DFT (PBEsol) gives In2SnBi2 (C2/m) (+0.5% biaxial strain in the (100) plane) (remark: without LO-TO splitting) a top zone-centre optical mode of 110 cm-1.